Computed values

OH-terminated amorphous HfO₂ (6.7 OH nm⁻²), reaction O-H* + HfCl4 → O-HfCl3* + HCl at a full inhibitor layer of hexanethiol (bound by HexSH + OH* → C6H13S* + H2O; 4.2 per nm²), less one molecule per cell,, surface cell area 1.19 nm²; HSE06-D3(BJ)//r2SCAN+rVV10 (remark: not checked against measurements; one patch of a glass that a learned potential made; the separated products may be too high); reaction energy (from the separated reactants to the separated products) -1.29 eV
amorphous oxide with a metal composition of In:Ga:Zn = 1:4:1, In atom (neighbours O at 2.06, 2.11, 2.14, 2.20, 2.28 and 2.62 Å; nearest metal Ga at 3.01 Å), sample 2, generated by quenching, no defect introduced; r2SCAN ΔSCF (remark: not checked against measurements; a learned potential made the glass); core-level In 3d binding-energy shift (relative to its element's mean in the defect-free film) -0.45 eV
Ru (0001), bare, reaction HfCp(NMe2)3 → Hf(C5H5)(NMe2)2* + NMe2* (HfCp(NMe2)3 = (cyclopentadienyl)tris(dimethylamido)hafnium) at a full inhibitor layer of trimethoxy(propyl)silane (bound by Si(nPr)(OMe)3 → SiC6H15O3* + ½ H2; 1.9 per nm²), surface cell area 1.57 nm²; r2SCAN+rVV10 (remark: the inhibitors move aside, over an unknown barrier); reacting Hf-N distance at the transition state 3.09 Å; reacting N-Ru distance at the transition state 2.22 Å
hydroxylated (101) surface of α-cristobalite SiO₂, initially with 4.9 single silanol groups nm⁻², after adsorbing 1.2 HCl nm⁻², 1.63 nm² supercell; r2SCAN+rVV10; shift of the vacuum level from the unmodified surface (against the potential deep in the slab) 0.28 eV
Mo (110), bare, reaction Mo(CO)6 → Mo(CO)5* + CO* at a full inhibitor layer of methanesulfonic acid (bound by MeSO3H → CH3SO3* + ½ H2; 5.9 per nm²), less one molecule per cell,, in-plane cell area 1.54 nm², pressure of the gas 10 Pa; transition-state theory on optB88-vdW//r2SCAN+rVV10 (remark: not checked against measurements; an unconfirmed saddle; the reference layer relaxed to a lower form; with estimated vibrations); log10 of the rate constant of the reaction from the adsorbed state in s⁻¹ (250 °C) 0.5
nitrogen incorporated in place of oxygen in a low-density amorphous InGaZnO₄ network (mass density 4.75 g/cm³), mean of the values at the individual sites; DFT-HSE06 (remark: a learned potential made the glass; not checked against measurements, and a related check on crystals missed); reaction energy of filling the O vacancy (negative if favourable) (from ½N2, charge 0 when empty and -1 when filled, Fermi level at the conduction band minimum) 0.47 eV
CaHgPb (P6₃/mmc), r2SCAN-relaxed structure; r2SCAN+SOC + Boltzmann transport with a constant mean free path (remark: the same calculation in r2SCAN missed its lab check); ordinary weak-field Hall coefficient at 295 K (negative if electron-like) (field along a) -1.07 ×10⁻¹⁰ m³/C; ordinary weak-field Hall coefficient at 295 K (negative if electron-like) (field along c) -11.1 ×10⁻¹⁰ m³/C; ordinary weak-field Hall coefficient at 295 K (negative if electron-like) (averaged over directions) -4.42 ×10⁻¹⁰ m³/C
SiClF₃* dissociation to SiF₃* + Cl* on Si-terminated IrSi(011) (cell axes ordered b < a < c); harmonic transition-state theory on RPBE//rev-vdW-DF2; log10 of the backward rate constant in s⁻¹ (300 °C, per site at unit coverages) -5.8; log10 of the reaction probability per collision from the gas (300 °C) -13.2
Si(111) with one Cl bonded to every outermost Si atom, etch step H(g) → H (on its neighbour Si), with none of the surface's bonds parted (the first reaction of H• near the Si-Si back bond of (*Si)3SiCl), 1.15 nm² supercell; transition-state theory on RPBE//r2SCAN+rVV10 (remark: r2SCAN+rVV10 missed its lab check on barriers; another bond may react more easily; semilocal DFT tends to lower or remove radicals' barriers; the saddle may be that of another motion); log10 of the rate of crossing the barrier in s⁻¹ (from the gas at 1 Torr, per free site, 25 °C) -2.9; log10 of the rate of crossing the barrier in s⁻¹ (from the gas at 1 Torr, per free site, 250 °C) 0.5; log10 of the rate of crossing the barrier in s⁻¹ (from the gas at 1 Torr, per free site, 600 °C) 2.4
orthorhombic Ge₅Y₃, r2SCAN cell and atomic positions, with b > c > a; r2SCAN + Boltzmann transport with a constant mean free path (remark: this method missed its lab check; the bands' parts of the mean Hall coefficient nearly cancel, so unequal scattering could change even its sign; so anisotropic that a polycrystal's value can lie far from the mean); apparent carrier density from the size of the mean Hall coefficient at 295 K 1.19 ×10²² cm⁻³; Hall mobility at 295 K per nm of mean free path 1.66 cm²/(V s)